Simulation summary

[PBEsol on r²SCAN+rVV10 geometries] freestanding (110)-oriented HfO2 thin film 8 cation layers thick, cut from the ferroelectric orthorhombic Pca2_1 phase, top and bottom surfaces each with 4 adsorbed H2O per 36 Å² cell, polar direction c (remark: not checked against measurements): relative energy (references: bulk monoclinic P21/c and free H2O, 0 K) = -150.0 meV per cation, bulk energy of the parent phase with respect to monoclinic P21/c bulk = 60.0 meV per cation
[PBEsol on r²SCAN+rVV10 geometries] a free-standing (010) film of 6 cation layers cut from monoclinic (P21/c) Hf0.5Zr0.5O2, Hf and Zr in alternate planes, with 1 H2O taken up on each face per 27 Å² cell (remark: not checked against measurements): relative energy (references: bulk monoclinic P21/c and free H2O, 0 K) = 164.8 meV per cation